r2SCAN+U run on Sr2NiUO6 (space group P21/c) finished: distance to the next valence band of its spin = 0.06 eV
r2SCAN+rVV10 run on triclinic C2H10CeCl3O3 (space group P-1, #2) finished: distance to the next valence band of its spin = 0.02 eV, distance to the valence top of the other spin = 2.62 eV
r2SCAN+rVV10 run on monoclinic K2PbNpS4 (space group P2/m, #10) finished: distance to the next valence band of its spin = 0.22 eV
r2SCAN+U run on orthorhombic Cu3FeO6 (space group Cmmm, #65) finished: distance to the next valence band of its spin = 0.16 eV
r2SCAN+U+rVV10 run on orthorhombic Na5FeCl8 (space group Cmmm, #65) finished: distance to the next valence band of its spin = 0.09 eV
r2SCAN+rVV10 run on C10H10Cu2O12 (space group P21/c) finished: distance to the next valence band of its spin = 0.00 eV
r2SCAN+rVV10 run on Rb2LiRuCl6 (space group P-3m1) finished: distance to the next valence band of its spin = 0.01 eV
r2SCAN+rVV10 run on monoclinic C10H14Cl4CoN4 (space group C2/c, #15) finished: distance to the next valence band of its spin = 0.00 eV, distance to the valence top of the other spin = 0.71 eV
DFT (r2SCAN) run on orthorhombic Y3RuO7 (space group Amm2, #38) finished: distance to the next valence band of its spin = 0.02 eV
r2SCAN+rVV10 run on Rb2VTe3 (space group P-1) finished: distance to the next valence band of its spin = 0.18 eV
DFT (r2SCAN) run on monoclinic SbP4O12 (space group C2/c, #15) finished: distance to the next valence band of its spin = 0.00 eV
r2SCAN+U run on V3O2F5 (space group Immm) finished: distance to the next valence band of its spin = 0.00 eV